Computed values

formula & space group & case & method & remark & result \\
\hline
gaseous Co(CO)3 & - & name: tricarbonylcobalt & binary-encounter-Bethe (BEB) theory on G0W0 levels//ωB97X-D3(BJ) & not checked against measurements & total electron-impact ionization cross section at 8 eV 0.0252 Å²; total electron-impact ionization cross section at 10 eV 0.374 Å²; total electron-impact ionization cross section at 12 eV 0.873 Å²; total electron-impact ionization cross section at 15 eV 1.54 Å²; total electron-impact ionization cross section at 20 eV 3.64 Å²; total electron-impact ionization cross section at 30 eV 7.49 Å² \\
tetragonal (P42/nmc) ZrO2 with Ho on 18.8% of the cation sites and compensating vacancies on 4.69% of the O sites & - & stress-free, one quasi-random Zr26Ho6O61 cell & DFT (PBEsol) & the same calculation in r2SCAN+rVV10 missed its lab check; the polar phase is strongly distorted; a more distorted form of the stress-free polar phase is lower; nearer to cubic than to tetragonal & energy relative to the polar Pca21 phase -68.0 meV per formula unit \\
β-Si$_{3}$N$_{4}$(0001) slab with 6.0 NH$_{2}$ and 6.0 NH surface sites per nm² & - & reaction N-AlMe(OiPr)* + N2H4 → N-Al(OiPr)(NHNH2)* + CH4 (co-reactant's ligand exchange; following N-H* + AlMe2(OiPr) → N-AlMe(OiPr)* + CH4; the grafted Al is bonded to one N and two NH2 of the surface), simulation cell of area 1.50 nm² & HSE06-D3(BJ)//r2SCAN+rVV10 with a ωB97M-V cluster correction & not checked against measurements & adsorption energy before reaction (negative if bound) -0.51 eV; reaction energy (from the separated reactants to the separated products) -1.00 eV; reaction energy (from the separated reactants to the adsorbed products, before desorption) -1.17 eV; desorption energy of the gaseous product 0.17 eV \\
the reaction CH3CH2I* → CH3CHI* + H* on Ru(0001) precovered with 2.5 acac per nm² & - & 1.59 nm² cell, acac: acetylacetonate & r2SCAN+rVV10//rev-vdW-DF2 & the same calculation in rev-vdW-DF2 missed its lab check on clean surfaces' barriers; the barrier may be too high, as the path starts above the reactants' lowest state & activation barrier from the adsorbed reactant 1.99 eV; reverse activation barrier from the separately adsorbed products 1.08 eV; energy of the transition state relative to the gas-phase reactant 0.29 eV \\
β-Ga2O3 & C2/m & Te on O's site, charge +1, spin 1/2, on the O site with 3 Ga at a mean 1.91 Å, about Cs symmetry, nucleus: O with 4 Ga at 1.87 to 2.14 Å, 3.09 Å from the atom with the most spin & hybrid DFT (HSE06) & this charge is never the stable one & net p spin on the atom (in its PAW sphere) 0.017 electrons \\
adsorbate-free rutile-type SnO$_{2}$(110) & - & ordered monolayer of the phosphonic acid C8H19O3P (R-PO(OH)2 → RPO3H* + H*, R = octyl, H* on a surface anion) & BEEF-vdW on rev-vdW-DF2 geometries & this kind of calculation missed its lab check; sensitive to the slab's thickness; at one density or more, not every molecule is bonded to the surface; at one density or more, a proton has passed between the heads, so the equation gives their average form; at one density or more, protons moved, so the layer isn't quite the equation's product & packing density with the lowest energy per molecule (out of 2.33, 3.11 and 4.66) 2.33 molecules/nm² \\
interstitial O in amorphous In-Ga-Zn-O with an In:Ga:Zn atomic ratio of 3:1:2 & - & where, in charge state 0, a peroxide bond joins an O lying 1.93 Å from Zn and 2.44 Å from In to an O lying 2.27, 2.31 and 2.32 Å from three In atoms, E$_{F}$ at the conduction band bottom, referenced to half the energy of O$_{2}$ & DD-PBE0 & a learned potential made the glass; not checked against measurements, and a related check on crystals missed; one site in one model; includes a lasting rearrangement of the glass & formation energy (charge -2) -1.68 eV \\
β-Ga$_{2}$O$_{3}$ (C2/m) with substitutional As_Ga at a concentration of 3.2×10²¹ cm⁻³ (8.33% of Ga sites) & - & periodic supercell, dopant charge state q = 0, site next to 6 O, undoped r2SCAN cell parameters, site point group m, SOC not included & DFT (r2SCAN) & not checked against measurements; the conduction band edge is ill-defined & shift on doping of the lowest level into which the conduction band edge splits -1.883 eV; spectral weight of the lowest level into which the conduction band edge splits 36 %; shift on doping of the second-lowest level into which the conduction band edge splits 0.672 eV; spectral weight of the second-lowest level into which the conduction band edge splits 61 % \\
amorphous In-Zn oxide (In:Zn = 1:2) & - & In atom (neighbours O at 2.06, 2.10, 2.12, 2.18 and 2.23 Å; nearest metal Zn at 3.11 Å; 2.41 Å from the defect) at an O vacancy holding one H (charge 0; as H on metal; the missing O was bonded to 1 In and 3 Zn; nearest metals Zn at 2.0 Å, Zn at 2.3 Å, Zn at 2.3 Å, In at 2.4 Å and Zn at 2.7 Å) & DFT (r2SCAN) & not checked against measurements; a learned potential made the glass; it may ionize in a larger cell; this method's Ga and In couplings were 30 to 70% too small in two measured radicals; the isotropic part lacks core polarization; this form is never the stable one in HSE06 & isotropic ¹¹⁵In hyperfine coupling 28.7 MHz; principal ¹¹⁵In hyperfine value (smallest in size) 24.5 MHz; principal ¹¹⁵In hyperfine value (middle in size) 25.9 MHz; principal ¹¹⁵In hyperfine value (largest in size) 35.6 MHz \\
a Ga dangling bond (backed by two As and one O) with added S near the interface of Al2O3 on cation-terminated In0.5Ga0.5As(001) & - & 0.4 Å into the In0.5Ga0.5As from interface 1, the upper cation-terminated (001) face of In0.5Ga0.5As against Al2O3 & hybrid DFT (HSE06) & one site in one model; the passivant also bonds to other atoms; this method missed its lab check & isotropic S-33 hyperfine coupling of the atom with the most spin (charge state 0) 46.0 MHz \\
gas-phase reaction between Ta(CH$_{3}$)$_{3}$Cl$_{2}$ and CH$_{3}$ yielding Ta(CH$_{3}$)$_{3}$Cl and CH$_{3}$Cl by abstraction & - & - & transition-state theory with Eckart tunneling on r2SCAN-D4//ωB97X-D3(BJ) & not checked against measurements; strong spin-orbit coupling is left out & log10 of the rate constant in cm³ molecule⁻¹ s⁻¹ (100 °C, high-pressure limit) -22.4; log10 of the rate constant in cm³ molecule⁻¹ s⁻¹ (200 °C, high-pressure limit) -20.3; log10 of the rate constant in cm³ molecule⁻¹ s⁻¹ (300 °C, high-pressure limit) -18.8; log10 of the rate constant in cm³ molecule⁻¹ s⁻¹ (400 °C, high-pressure limit) -17.8 \\
amorphous SiO2 between TaN(001) electrodes with 4.0 more O per nm² & - & Ta atom (bonded to 2 O at 1.93 to 2.30 Å and 4 N at 2.13 to 2.31 Å; bonded to the added O; in the electrode's outer plane) at O on N's site (in the electrode's outer plane) in a stack & DFT (r2SCAN) & one small model of the interface & Bader charge of Ta (ground state) 2.35 e \\
2H-MoTe$_{2}$ & - & erbium substitutional on molybdenum (Er$_{\mathrm{Mo}}$) & r2SCAN+rVV10 & the spin is unsure & unpaired electrons outside 4f shells (charge 0) 1; unpaired electrons outside 4f shells (charge -1) 2; unpaired electrons outside 4f shells (charge -2) 1; unpaired electrons outside 4f shells (charge -3) 0.0 \\
monoclinic ZrO2 & P21/c & As on O's site, on the O site with 3 Zr neighbours at a mean 2.09 Å, net spin 1 μB at charge +6 and 0 μB at charge +5, in a metastable form at charge +5 & DFT (r2SCAN) & it has rearranged away from the named sites; one charge is never the lowest (negative U); an unsure charge correction; from an extrapolated curve; such barriers missed their lab check, and real ones can be far lower & Marcus capture barrier (electron capture at charge +6) 1.19 eV \\
amorphous mixed oxide of indium, gallium and zinc in the atomic proportions 1:4:1 & - & O atom (bonded to 1 In, 2 Ga and 1 Zn; 2.98 Å from the defect) at an O vacancy holding two H (charge 0; as two H on metals; the missing O was bonded to 1 In, 1 Ga and 1 Zn; nearest metals Zn at 2.1 Å, Ga at 2.2 Å, In at 2.6 Å, Ga at 2.8 Å and Zn at 3.1 Å) & LAK on r2SCAN geometries & such values missed their lab check; a learned potential made the glass & quadrupole coupling C_Q of ¹⁷O 2.54 MHz \\
bare Cu(111) slab & - & C atom (bonded to 3 H and O; one of 3 alike) of intact adsorbed SiMe(OMe)3, surface concentration Γ = 1.14 nm⁻² & r2SCAN ΔSCF on r2SCAN+rVV10 geometries & its lab check passed, but had no case like this & core-level C 1s binding energy (from the Fermi level, calibrated to one measured line) 286.73 eV \\